a-Si (2.262 g/cc) by r²SCAN+rVV10 (remark: a learned potential made the glass) -> Young's modulus E 120 GPa, CN_avg 3.97, average bond distance 2.364 Å, formation energy relative to the pure elements 0.240 eV atom⁻¹, hydrostatic stress (compression positive) -1.1 GPa